DFT-r2SCAN run on Ca4BiTe2I (space group I4/mmm), neutral H interstitial, 32-atom cell, from the pure elements (remark: doubtful: it includes the strain energy of another functional's geometry) finished: formation energy = 1.30 eV
revTPSS run on Bi1 Lu1 O4 (space group C2/c, No. 15), neutral He interstitial, relative to the pure elements, supercell of 24 atoms (remark: doubtful: it includes the strain energy of another functional's geometry) finished: formation energy = 0.78 eV
DFT-PBEsol run on Al10 Cu2 Mo3 W1 (space group Cmmm, No. 65), neutral Al on the Mo site (next to 12 Al), relative to the pure elements, supercell of 32 atoms finished: formation energy = 2.13 eV
PET-OMAD-S (machine-learned potential) run on Ag3 As2 O8 (space group P1̄, No. 2), neutral missing Ag atom (5-fold site), relative to the pure elements, supercell of 26 atoms finished: formation energy = 1.44 eV
DFT-PBEsol run on Ba2 Ca1 O6 Ru1 (space group I4/m, No. 87), neutral Ca on the Ba site, relative to the pure elements, supercell of 30 atoms (remark: not the ground state) finished: formation energy = 0.71 eV
DFT-PBEsol run on As2 Cs1 K1 Zn2 (space group P3̄m1, No. 164), neutral missing Zn atom, relative to the pure elements, supercell of 24 atoms (remark: doubtful) finished: formation energy = 1.73 eV
SevenNet-l3i5 (machine-learned potential) run on Cu2 Ni7 (space group P6̄2m, No. 189), neutral Ni on the Cu site, copper-rich, 27 atoms/cell finished: formation energy = -0.02 eV
PET-OMat-S (machine-learned potential) run on In12 Sc1 Sr3 (space group P4/mmm, No. 123), neutral missing Sr atom (site 1 of 2), relative to the pure elements, supercell of 32 atoms finished: formation energy = 1.82 eV
DFT-PBEsol run on C3 Ge1 Si1 (space group Cm, No. 8), neutral Si on the Ge site (4-fold site), relative to the pure elements, supercell of 30 atoms finished: formation energy = -0.86 eV
DFT-HSE06 run on Ti3MoAl2 (space group P-3m1), neutral Mo-on-Al antisite, 54-atom cell, from the pure elements (remark: doubtful: it includes the strain energy of another functional's geometry) finished: formation energy = 0.51 eV
r2SCAN+rVV10 run on Rb1 S2 Sb1 (space group P1̄, No. 2), neutral Sb self-interstitial, relative to the pure elements, supercell of 32 atoms (remark: doubtful: it includes the strain energy of another functional's geometry) finished: formation energy = 2.04 eV
DFT-HSE06 run on Mn1 O6 Sn1 Y2 (space group R3, No. 146), neutral missing Sn atom, relative to the pure elements, supercell of 40 atoms (remark: doubtful: it includes the strain energy of another functional's geometry) finished: formation energy = 4.52 eV
DFT (LDA) run on Al1 F1 O4 Se1 (space group P1̄, No. 2), neutral missing F atom, relative to the pure elements, supercell of 28 atoms (remark: doubtful: it includes the strain energy of another functional's geometry) finished: formation energy = 5.64 eV
DFT-HSE06 run on InGa5P6 (space group P2), neutral P vacancy (next to 3 Ga and 1 In), 24-atom cell, from the pure elements (remark: doubtful: it includes the strain energy of another functional's geometry) finished: formation energy = 3.23 eV
MACE-MPA-0 (machine-learned potential) run on Al5 Cu1 Ni2 (space group R3m, No. 160), neutral missing Al atom (site 2 of 5), relative to the pure elements, supercell of 32 atoms finished: formation energy = 0.71 eV
DFT-HSE06 run on Mn3 O6 W1 (space group R3, No. 146), neutral missing O atom (site 2 of 2), relative to the pure elements, supercell of 40 atoms finished: formation energy = 5.08 eV
DFT-r2SCAN run on C1 Ge3 Te4 Y8 (space group R3̄m, No. 166), neutral missing Te atom (site 1 of 2), relative to the pure elements, supercell of 32 atoms (remark: doubtful) finished: formation energy = 2.98 eV
DFT-PBEsol run on Y3Ag2Si4 (space group C2/m), neutral Ag vacancy, 27-atom cell, from the pure elements finished: formation energy = 0.99 eV
DFT-r2SCAN run on ordered CdSe₀.₆₂₅Te₀.₃₇₅ (space group P3m1, No. 156), neutral missing Se atom (site 5 of 5), relative to the pure elements, supercell of 48 atoms finished: formation energy = 3.17 eV
MACE-MPA-0 (machine-learned potential) run on B1 zirconium mononitride, neutral H interstitial, nitrogen-rich, 32 atoms/cell finished: formation energy = 0.87 eV
r2SCAN+SOC run on NbRh2Cu (space group P4/mmm), neutral Nb-on-Cu antisite, 32-atom cell, from the pure elements finished: formation energy = 0.74 eV
SevenNet-0 (machine-learned potential) run on Al1 Cu5 Ni2 (space group Pbam, No. 55), neutral missing Cu atom (site 3 of 3), relative to the pure elements, supercell of 32 atoms finished: formation energy = 0.92 eV
optB88-vdW run on Al1 In6 P1 Sb6 (space group P1, No. 1), neutral missing In atom (site 2 of 6), relative to the pure elements, supercell of 28 atoms (remark: doubtful: it includes the strain energy of another functional's geometry) finished: formation energy = 2.10 eV
DFT-r2SCAN run on Pb1 S2 Se1 Sn2 (space group P2₁, No. 4), neutral missing Sn atom, relative to the pure elements, supercell of 24 atoms (remark: doubtful: it includes the strain energy of another functional's geometry) finished: formation energy = 0.51 eV
DFT-PBEsol run on Ag9 Al1 Zn2 (space group P4/mmm, No. 123), neutral missing Ag atom (site 3 of 4), relative to the pure elements, supercell of 24 atoms finished: formation energy = 0.81 eV
SOGGA run on Cu1 In4 Ir1 (space group P4/mmm, No. 123), neutral missing Cu atom, relative to the pure elements, supercell of 24 atoms (remark: doubtful: it includes the strain energy of another functional's geometry) finished: formation energy = 0.42 eV
DFT-PBEsol run on Ag1 In5 Y3 (space group P31m, No. 157), neutral In self-interstitial, relative to the pure elements, supercell of 27 atoms finished: formation energy = 2.57 eV
SOGGA11 run on Nb1 O7 Y3 (space group C222₁, No. 20), neutral missing Nb atom, relative to the pure elements, supercell of 44 atoms (remark: doubtful: it includes the strain energy of another functional's geometry) finished: formation energy = 15.53 eV
MACE-MPA-0 (machine-learned potential) run on Al2 Eu1 Ge2 (space group P3̄m1, No. 164), neutral Ge on the Al site, relative to the pure elements, supercell of 30 atoms finished: formation energy = 0.66 eV
MS0 run on C8 Si7 Ta1 (space group Cm, No. 8), neutral missing Si atom (site 6 of 7), relative to the pure elements, supercell of 32 atoms (remark: doubtful: it includes the strain energy of another functional's geometry) finished: formation energy = 5.30 eV
PET-MAD-S 1.6 (machine-learned potential) run on Cd1 Pb3 Sn2 Te6 (space group Pm, No. 6), neutral missing Sn atom (site 1 of 2), relative to the pure elements, supercell of 24 atoms finished: formation energy = 0.65 eV
DFT-HSE06 run on As2 Ge1 Sc6 Te3 (space group P1̄, No. 2), neutral As on the Te site (site 2 of 2), relative to the pure elements, supercell of 36 atoms (remark: doubtful: it includes the strain energy of another functional's geometry) finished: formation energy = -0.20 eV